Computed values

At the DFT (PBEsol) level, WZrC2 [#187] shows an E_f of -0.47 eV per atom.